First-principles data

[DFT-r2SCAN] rhombohedral Ba3Si8 (R32, No. 155): ΔH_f = -0.18 eV/atom
[DFT-HSE06] RbTiF4 (P4/mmm): ΔH_f = -3.44 eV/atom